| crystal | space group | case | theory | electron affinity (EA) [eV] |
|---|---|---|---|---|
| marrite (AgPbAsS₃) | - | (001) surface plane, 7.2 Å film | HSE12 | 3.3 |
| ordered Si₀.₅Ge₀.₅ (010) surface | Cm, No. 8 | 5.9 Å film, hydrogen-capped | HSE06@PBE | 2.9 |
| ZnCN2 | I-42d | (110) surface, 12.4 Å film | DFT-PBEsol | 3.0 |
| ordered In₀.₆Ga₀.₄As₀.₂Sb₀.₈ (010) surface | Cm, No. 8 | 6.7 Å film | hybrid DFT (HSE06) | 4.3 |